Simulation summary

| compound | symmetry | system | theory | remark | result |
|---|---|---|---|---|---|
| gas-phase reaction Si(CH3)3(N(CH3)2) + cyclo[OSiH2OSiH2OSiH2] → Si(CH3)3(OSiH2OSiH2OSiH2N(CH3)2) | - | second reactant: a molecular model of a siloxane ring of three Si; surface modeled: silica | ωB97X-D3(BJ) | - | Hirshfeld charge on the less positive Si at the reaction site in the product 0.43 e; Hirshfeld charge on the more positive Si at the reaction site in the product 0.45 e |
| amorphous SiO2 surface with an OH density of 4.1 nm⁻² | - | RuO4 adsorbed on a full inhibitor layer of trimethoxy(phenyl)silane (bound by SiPh(OMe)3 + H* → SiC8H11O2* + CH4O; 2.1 per nm²), less one molecule per cell,, 1.45 nm² surface unit cell, gas-phase pressure of 10 Pa | transition-state theory on r2SCAN+rVV10 | not checked against measurements; one patch of a glass that a learned potential made; the reference layer relaxed to a lower form; the slab has a lower form; with estimated vibrations | log10(equilibrium coverage) of the molecularly adsorbed species at 250 °C, as a fraction of sites and with reactions neglected -6.5 |
| interfacial Al at coincident Cu(111)/3C-SiC(-1-1-1) (C-terminated) | - | one solute atom per 0.72 nm², with SiC strained -1.4% and -1.4% to fit a 13:9 surface-cell match at 13.9° rotation | DFT (PBEsol) | the same calculation in r2SCAN missed its lab check; an idealized interface, with no sites tried inside the SiC; includes a transfer of charge that parted faces wouldn't have | change in ideal work of separation per segregant atom, Rice-Wang thermodynamic model, segregant on the SiC fracture surface (negative if embrittling) -1.86 eV |
| Rh thermal ALD on Rh(111) (precursor: Rh(C5H5)(C2H4)2, reactant: HCOOH) | - | doses: 10 Pa for 2 s then 100 Pa for 10 s, with 5 s purges | a mean-field microkinetic model on optB88-vdW//rev-vdW-DF2 (worse than guessing on published processes) | this model missed its lab check; the model has no sink for the precursor's carbon, so any that stays limits growth; no growth of Rh, with solid C favoured; that may be false, as this functional puts deposition too far uphill | net Rh GPC at 100 °C 0.00 atoms/nm²; net Rh GPC at 200 °C 0.00 atoms/nm²; net Rh GPC at 300 °C 0.00 atoms/nm² |
| (50-52) twin grain boundary in WC-structured WC | - | - | r2SCAN meta-GGA | not checked against measurements | work of separation relative to the crystal's relaxed free surfaces 4.33 J/m^2; work of separation of the perfect crystal along the grain boundary planes 7.93 J/m^2 |
| O vacancy with added H near the amorphous Al2O3/amorphous InGaZnO4 interface | - | 5.1 angstroms inside the Al2O3 (amorphous) from interface 2 | r2SCAN meta-GGA | one site in one model; includes a wider rearrangement of the stack; a lower structure may be missing; the passivant doesn't stay bonded at the defect; not checked against measurements | detachment energy of hydrogen as a free atom, with the charge state staying at +2 -0.43 eV |
| wurtzite-type GaN with boron substituted on 16.7% of the cation sites | - | (0001) growth plane, -1% biaxial strain, disorder represented by a single quasi-random Ga40B8N48 supercell | r2SCAN meta-GGA | not checked against measurements | open-circuit LA velocity along c, vL^D 8.36 km s⁻¹ |
| P42/nmc-phase Hf0.5Zr0.5O2 with 3.12% La and 3.12% Al cation substitution, compensated by vacancies on 1.56% of the O sites | - | zero stress, one Hf15Zr15LaAlO63 special quasirandom structure (SQS) | DFT-LDA | the same calculation in r2SCAN+rVV10 missed its lab check; the tetragonal cell is distorted, and is tetragonal only on average | relative energy with respect to the ferroelectric Pca2_1 phase -6.1 meV per formula unit |
| amorphous Al2O3 with 7.2 OH per nm² | - | isopropoxodimethylaluminium adsorbed on a full inhibitor layer of acetic acid (bound by AcOH + OH* → C2H3O2* + H2O; 5.4 per nm²), less one molecule per cell,, 1.11 nm² cell | r2SCAN+rVV10 | not checked against measurements; one patch of a glass that a learned potential made; the reference layer relaxed to a lower form; the slab has a lower form | molecular adsorption energy, E(surface + molecule) − E(surface) − E(molecule) -1.69 eV |
| Sc3As2 | Pnma | crystal structure from r2SCAN, cell edges b, a, c in order of increasing length | r2SCAN+SOC | - | average carrier speed at the Fermi level 2.16 ×10⁵ m/s |
| a-Si3N4 with an areal density of 4.3 per nm² for NH2 and 4.3 per nm² for NH | - | reaction N-H* + Hf(NMe2)4 → N-Hf(NMe2)3* + HNMe2 (Hf(NMe2)4 = tetrakis(dimethylamido)hafnium) at a full inhibitor layer of trichloro(propyl)silane (bound by Si(nPr)Cl3 + H* → SiC3H7Cl2* + HCl; 2.6 per nm²), slab cell with a surface area of 1.16 nm² | ωB97M-V//r2SCAN+rVV10 | not checked against measurements; its edge-sharing tetrahedra may be unusually reactive; one patch of a glass that a learned potential made; the slab has a lower form | reaction energy to the adsorbed products, relative to the separated reactants 0.88 eV |
| tetragonal (P42/nmc) HfO2 with Mg on 3.12% of the cation sites and compensating vacancies on 1.56% of the O sites | - | clamped to the polar phase's (001) plane at -3% biaxial strain, in its own lowest orientation, one quasi-random Hf31MgO63 cell | r2SCAN+rVV10 | the tetragonal cell is distorted, and is tetragonal only on average | effective coordination number of Mg 5.8; mean bond distance of Mg to its bonded neighbours 2.106 Å; effective coordination number of Hf 6.7; mean bond distance of Hf to its bonded neighbours 2.117 Å; effective coordination number of O 3.4; mean bond distance of O to its bonded neighbours 2.117 Å |
| P42/nmc-phase ZrO2 with 3.12% Gd and 3.12% Sc cation substitution, compensated by vacancies on 1.56% of the O sites | - | zero stress, one Zr30GdScO63 special quasirandom structure (SQS) | DFT-LDA | not checked against measurements | smallest pseudocubic lattice constant 5.040 Å; intermediate pseudocubic lattice constant 5.040 Å; longest edge of the pseudocubic cell 5.101 Å |
| fluorite-type cobalt disilicide | - | P-for-Co substitution | RPBE | not checked against measurements | one third of the trace of the isotropic elastic dipole tensor, Tr(P)/3 (positive if the defect expands the lattice) 7.3 eV |
| reaction of H2O2 with Si(SiH3)4 in water to give H2O and Si(SiH3)3(OSiH3) | - | purely implicit solvation in pure water, undissociated molecules at 1 M | ωB97M-V/SMD//B3LYP-D4 | checked against only a few measurements | G(products) − G(reactants) at 25 °C -464.9 kJ mol⁻¹; Eel(products) − Eel(reactants) -478.3 kJ mol⁻¹ |
| amorphous indium gallium oxide with an atomic In:Ga ratio of 1:1 | - | In atom (bonded to 5 O at 2.03 to 2.21 Å), defect-free, melt-quenched sample 1 | LAK on r2SCAN geometries | such values missed their lab check, which had only other elements; a learned potential made the glass | ¹¹⁵In C_Q 260 MHz |
| isolated neutral Ga–Lu atom pair | - | lowest-energy electronic solution found, vs. two non-interacting atoms | scalar-relativistic CCSD(T) | not checked against measurements | E_int at R = 1 Å 165.2 eV; E_int at R = 1.1 Å 105.2 eV; E_int at R = 1.2 Å 67.91 eV; E_int at R = 1.3 Å 44.38 eV; E_int at R = 1.4 Å 29.41 eV; E_int at R = 1.5 Å 19.78 eV |
| a single Au adatom on Au(111) under 1.5% of biaxial compression | - | - | RPBE | not checked against measurements | Ed (hopping, easiest direction) 0.097 eV |
| In-Ga-Zn oxide (amorphous, 1:3:6 metal atomic ratio) | - | O atom (neighbours Ga at 1.80 Å (which has 4 O), Zn at 1.90 Å (4 O), Zn at 2.13 Å (5 O)), no defects, quench #2, broadening = 1 eV, energy calibrated to expt. ZnO peak | LAK with a full core hole on r2SCAN geometries | such values missed their lab check; a learned potential made the glass | photon energy at which the O K-edge absorption cross section first reaches 0.25 Mb 531.74 eV; spectral centroid Ec of the oxygen K-edge absorption in the range 528 to 548 eV 538.53 eV; O K-edge XANES peak energy (peak 1 of 3) 535.2 eV; E_peak (O K-edge XAS, 2nd of 3 peaks) 537.6 eV; O K-edge XAS peak energy E_peak (3rd of 3) 545.5 eV |
| dissociation step MoO(OH)Cl(ad) → MoOCl(ad) + OH(ad) on β-Mo2N(001) with mixed Mo/N termination | - | - | rev-vdW-DF2 | this method missed its lab check | reaction barrier measured from the adsorbed reactant 0.57 eV |
| OH-terminated amorphous InGaZnO4 (6.9 OH nm⁻²) | - | O atom (bonded to Mo; accepting an H bond from O) of intact adsorbed MoO2Cl2, coverage 0.86 × 10¹⁴ cm⁻² | PBEsol ΔSCF on r2SCAN+rVV10 geometries | not checked against measurements; one small patch, and a learned potential made the glass; the surface is metastable, as it has a lower form; partly dissociated, with a bond stretched by over 18%; at best metastable, as a reacted form is lower; a bond of the surface opens | ΔBE(O 1s) vs. O bonded to Mo in MoO2Cl2(g) -2.82 eV |
| gas-phase reaction ScCl2(OH) → ScCl2 + OH | - | - | ωB97M-V//PBE0-D3(BJ) | not checked against measurements | ΔH_diss(298 K) of the bond 527.5 kJ mol⁻¹; ΔG_rxn at 298 K and 1 bar 486 kJ mol⁻¹; ΔG_rxn at 500 K and 1 bar 457 kJ mol⁻¹; ΔG_rxn at 700 K and 1 bar 429 kJ mol⁻¹ |
| otherwise H-passivated 4H-SiC(0001) surface with bilayer-high steps | - | reaction NH3(g) → NH2* + H* (dissociative adsorption; NH2 goes to the Si atom and H to the C atom) at an atom of a step's edge and the lower terrace's nearest (bare C and bare Si), lateral cell area of 2.62 nm² | HSE06-D3(BJ)//r2SCAN+rVV10 | not checked against measurements | binding energy before reaction (negative if bound) -0.29 eV; product energy referenced to the separated reactants -4.27 eV |
| AlSc2Si2 | P4/mbm | geometry optimized at the r²SCAN level | PBEsol + Boltzmann transport with a constant mean free path | not checked against measurements | [ρ(B) − ρ(0)]/ρ(0) (orbital, B ⊥ J, mean of three axes, Bλ = 100 T nm) 1.7 %; [ρ(B) − ρ(0)]/ρ(0) (orbital, B ⊥ J, mean of three axes, Bλ = 1000 T nm) 30 %; orbital Δρ/ρ (B ∥ I, three-axis average, Bℓ = 100 T nm) 0.97 %; orbital Δρ/ρ (B ∥ I, three-axis average, Bℓ = 1000 T nm) 18 % |